Computed values

Formula & Symmetry & Case & Theory & Remark & Result \\
\hline
hydroxylated (-111) face of monoclinic-phase ZrO$_2$ bearing 4.5 bridging OH groups per square nanometer & - & surface Zr atom (bonded to 6 O; 1.3 Å below the adsorbate-free surface's top heavy atom) beside intact adsorbed GaMe3, θ = 0.75 nm⁻² & r2SCAN on r2SCAN+rVV10 geometries & a bond of the surface opens; less sure, as electrons probably drifted into a level that the hole pulls down & Bader charge of Zr with the core hole (hole charge included) 2.68 e \\
HfZrO4 & Pc & Al on Hf's site next to F on O's site, polar orthorhombic phase, Hf and Zr in alternate (001) planes, charge -1, spin 1/2, on the O site with 2 Hf and 1 Zr at a mean 2.11 Å, about C1 symmetry, nucleus: Al with 5 O at 1.89 to 2.00 Å and 1 F at 1.93 Å, part of the defect, 4.05 Å from the atom with the most spin & DD-PBE0 on HSE06 geometries & the isotropic part lacks core polarization & ²⁷Al isotropic hyperfine coupling constant 0.88 MHz; ²⁷Al anisotropic hyperfine constant b (A∥ = a + 2b) 0.23 MHz \\
hexagonal gallium mononitride & - & Sc$_{Ga}$–N$_{i}$ center, charge 0, spin 1/2, about C1 symmetry, nucleus: Ga with 4 N at 1.84 to 1.93 Å, 1.84 Å from the atom with the most spin & r2SCAN on HSE06 geometries & the isotropic part lacks core polarization; in a test radical the isotropic part was over 25% off the all-electron value & ⁶⁹Ga isotropic hyperfine coupling -71.0 MHz; axial hyperfine coupling constant b of ⁶⁹Ga (with A∥ = a + 2b) 1.86 MHz \\
amorphous InGaZnO_x (In/Ga/Zn molar ratio 4/1/1) & - & O atom (bonded to 3 In; 3.39 Å from the defect) at interstitial H (charge -1; as a hydroxyl; nearest metals In at 2.6 Å, In at 2.6 Å, In at 2.7 Å, Ga at 3.1 Å and In at 3.1 Å) & r²SCAN & such values missed their lab check; a learned potential made the glass; metals trap two of the electrons, and in HSE06 such forms are almost never as stable as charge +1; includes a lasting rearrangement of the glass & C_Q(¹⁷O) 4.94 MHz; EFG tensor asymmetry 0.76 \\
one O atom on a free-standing graphene sheet with a double-vacancy defect & - & - & r2SCAN+rVV10 & barely checked against measurements & adsorption energy at the most favorable site (isolated-atom reference, positive if exothermic) 7.22 eV; energy relative to ½ O$_2$, at its deepest site -4.41 eV; energy relative to an adatom on the pristine sheet, at its deepest site -5.42 eV \\
antipolar orthorhombic (Pbca) Hf0.25Zr0.75O2 with Ba on 3.12% of the cation sites and compensating vacancies on 1.56% of the O sites & - & stress-free, one quasi-random Zr24Hf7BaO63 cell & HSE06 on r2SCAN+rVV10 geometries & not checked against measurements & E$_{HOMO}$ − E$_{HOMO}$(polar Pca2_1 phase), anion-aligned -0.10 eV; E$_{CBM}$ − E$_{CBM}$(polar Pca21 phase), aligned at the anions 0.01 eV \\
oxygen vacancy close to the Si(001)–SiO$_2$ interface in structural model 3 & - & 2-coordinated site (all Si) in amorphous SiO$_2$, 0.4 Å away from interface 1 & HISS & one site in one model; a metastable level in HSE06; the same calculation in HSE06 missed its lab check & +2/+1 CTL with respect to the VBM of Si 0.38 eV \\
the reaction Ti(CH3CH(CH3)O)2* → Ti(CH3CH(CH3)O)* + CH3CH(CH3)O* on Si/Ti-terminated C54-TiSi2(131) (axes a < b < c) & - & - & r2SCAN+rVV10//rev-vdW-DF2 & the same calculation in rev-vdW-DF2 missed its lab check & barrier height from the adsorbed reactant to the transition state 1.72 eV \\
BN (boron nitride) & #216 & recoiling B atom, primary knock-on atom with 4 bonds to N, initial velocity along [0.27 -0.77 1], 48° from head-on with a bonded neighbor, aimed 0.6 Å wide of the B atom 2.5 Å ahead, 184-atom system at 0 K & r2SCAN molecular dynamics & - & maximum excursion d$_{max}$ of the primary knock-on atom (PKA) following a recoil of 74 eV 3.84 Å; maximum excursion d$_{max}$ of the primary knock-on atom (PKA) following a recoil of 88.7 eV 4.04 Å; maximum excursion d$_{max}$ of the primary knock-on atom (PKA) following a recoil of 106 eV 6.18 Å; maximum excursion d$_{max}$ of the primary knock-on atom (PKA) following a recoil of 117 eV 7.12 Å; maximum excursion d$_{max}$ of the primary knock-on atom (PKA) following a recoil of 128 eV 7.09 Å \\
4H-SiC(0001) with every top-layer Si capped by one OH & - & reaction O-H* + InMe3 → O-InMe2* + CH4 (first ligand exchange), calculated in a cell of 0.98 square nanometers & HSE06-D3(BJ)//r2SCAN+rVV10 with a ωB97M-V cluster correction & not checked against measurements; on the hexagonally stacked one of this polytype's two terraces & reactant E$_{ad}$ (negative for exothermic adsorption) -0.70 eV; reaction energy from separated reactants to separated products -1.76 eV; pre-desorption reaction energy E$_{rxn}$ (vs. separated reactants) -1.95 eV; volatile by-product desorption energy 0.19 eV \\
free-standing Hf$_{0.5}$Zr$_{0.5}$O$_2$ slab (parent phase: antipolar orthorhombic Pbca, orientation: (001), cation layers: 6) & - & indexed on a 10.0 × 5.2 × 5.1 Å cell, Hf and Zr in alternate planes, bare, doped with 1 La for Hf and 1 interstitial H per 53 Å² cell, dopants in the second cation layer & LDA on r2SCAN+rVV10 geometries & not checked against measurements & E$_{sol}$ (from H$_2$O and hexagonal La$_2$O$_3$, releasing m-HfO$_2$) -0.774 eV per La; dopant-induced shift in the vacuum-level step ΔE$_{vac}$ (dopant side minus far side) -0.04 eV \\
sulfur on the oxygen site near the a-HfO$_2$/1L-MoS$_2$ interface & - & 4-coordinated site (all Hf) in amorphous HfO$_2$, 1.4 Å away from interface 2 & HISS & one site in one model; includes a wider rearrangement of the stack; not converged with the cell's size; the same calculation in HSE06 missed its lab check & defect level (+2/0) above the valence band edge of monolayer MoS$_2$ 1.63 eV \\
α-cristobalite SiO$_2$(101) surface with 4.9 single silanol groups/nm² & - & reaction O-InMe2* + H2Se → O-InMe(SeH)* + CH4 (co-reactant's ligand exchange; following O-H* + InMe3 → O-InMe2* + CH4; the grafted In is bonded to one O and one OH of the surface), calculated in a cell of 1.63 square nanometers & rev-vdW-DF2//r2SCAN+rVV10 & r2SCAN+rVV10 missed its lab check on barriers & E(TS) − E(adsorbed reactants) 0.77 eV; transition state energy E$_{TS}$ referenced to the non-interacting reactants 0.35 eV; activation barrier for the reverse reaction, starting from the adsorbed products 1.79 eV \\
uncoated rutile-phase SnO$_2$(110) & - & ordered monolayer of the thiol C10H5F17S (R-SH → RS* + H*, R = 1H,1H,2H,2H-perfluorodecyl, H* on a surface anion) & BEEF-vdW on rev-vdW-DF2 geometries & this kind of calculation missed its lab check; sensitive to the slab's thickness & most stable coverage by energy per molecule (among 1.86, 2.33 and 3.11) 2.33 molecules/nm² \\
the gas-phase dissociation LaCl3(PMe3) → LaCl2(PMe3) + Cl & - & - & B2GP-PLYP-D3(BJ)//ωB97X-D3(BJ) & not checked against measurements & bond dissociation energy (BDE) at 0 K 5.68 eV \\
reaction SiCl$_4$* → SiCl$_3$* + Cl* on Si-terminated IrSi(011) (axes b < a < c) precovered with 10.2 P per nm² & - & 1.57 nm² of surface per periodic cell & r2SCAN+rVV10//rev-vdW-DF2 & the same calculation in rev-vdW-DF2 missed its lab check on clean surfaces' barriers; DFT didn't follow the whole path & barrier height from the adsorbed reactant to the transition state 0.74 eV; apparent activation energy relative to the gas-phase reactant 0.36 eV \\